Computed values

| Formula | Symmetry | Case | Theory | Remark | Specific surface energy [J m-2] | experimental value |
|---|---|---|---|---|---|---|
| Y2NiGe | P21/m, #11 | (010) slab, t_film = 8.2 Å | r2SCAN | - | 1.39 | - |
| KLiMgO2 | C2/m | (110) surface, 9.5 Å film | HSE06 | - | 1.17 | - |
| Hf2ZrNbN4 | I-4m2, #119 | (100) slab, t_film = 9.0 Å | HSE06 | doubtful: it includes the strain energy of another functional's geometry | 1.54 | - |
| MnP-type RhSb | - | (001) slab, t_film = 9.5 Å | HSEsol | doubtful: it includes the strain energy of another functional's geometry | 1.28 | - |
| LaOH | R-3m | (11-20) surface, 8.0 Å film | r2SCAN+D4+SOC | - | 1.00 | - |
| V | Pm-3n | (001) surface, 4.1 Å film | HSE06 | doubtful: it includes the strain energy of another functional's geometry | 3.03 | V (bcc, Im-3m): mean surface energy = 2.5 J/m² |
| Sc4GeS3 | I4/mmm, #139 | (100) slab, t_film = 7.8 Å | HSE06 | doubtful: it includes the strain energy of another functional's geometry | 0.63 | - |
| BeZnS2 | Cm, #8 | (11-20) slab, t_film = 3.6 Å | HSE06 | - | 0.32 | - |
| Fe2Pt4Pd3 | C2/m, #12 | (001) slab, t_film = 15.4 Å | SevenNet-0 (machine-learned potential) | - | 1.40 | - |
| Nb2O2F3 | C2/c | (001) surface, 10.7 Å film | r2SCAN | - | 1.03 | - |
| Sr2PtIn6 | P-3m1, #164 | (10-10) slab, t_film = 17.1 Å | PET-OMat-S (machine-learned potential) | - | 0.44 | - |
| ScZrSi | P4/nmm, #129 | (100) slab, t_film = 4.0 Å | MACE-MPA-0 (machine-learned potential) | - | 1.27 | - |
| HfPdAu2 | Pmmn | (001) surface, 15.0 Å film | HISS | doubtful: it includes the strain energy of another functional's geometry | 1.52 | - |
| Mg2RuIn | P63/mmc, #194 | (0001) slab, t_film = 12.5 Å | PBEsol | - | 1.04 | - |
| cubic barium disilicide | - | (001) slab, t_film = 11.7 Å | r2SCAN+SOC | doubtful: it includes the strain energy of another functional's geometry | 0.79 | - |
| TiCoAgAl | P4mm | (110) surface, 12.1 Å film | PBEsol | - | 1.61 | - |